First-principles data

A (11-20) slab of rhombohedral SSn5Te4 (#166) (film thickness 8.8 Å) was studied in HSE06, where its theoretical minimum direct band gap equals 1.078 eV.

Within r2SCAN+D3(BJ)-ATM+SOC, a (11-20) slab of trigonal F6Na2Th (#162) (film thickness 8.4 Å) is found to have a theoretical minimum direct band gap of 6.054 eV.

A sheet of GeSSe (Pmm2) (2 layers) was studied in HISS, where its theoretical minimum direct band gap equals 1.511 eV.

A (110) slab of tetragonal CaS4Sr3 (#123) (film thickness 14.7 Å) was studied in HSE06, where its theoretical minimum direct band gap equals 3.488 eV.

Within HSE06, the (110) surface of Tl4InBr5 (I4/m) (14.6 Å film) is found to have a theoretical minimum direct band gap of 2.855 eV.

A (110) slab of monoclinic ClCs5F4 (#12) (film thickness 8.1 Å) was studied in r2SCAN+SOC, where its theoretical minimum direct band gap equals 4.990 eV.

A (110) slab of cubic BiLaNi (#216) (film thickness 7.0 Å) was studied in r2SCAN+rVV10 (remark: doubtful: the gap is so narrow that the bands may be crossed or inverted), where its theoretical minimum direct band gap equals 0.031 eV.

Within TM, the (100) surface of Sr5S4Se (C2/m) (6.1 Å film) is found to have a theoretical minimum direct band gap of 0.636 eV.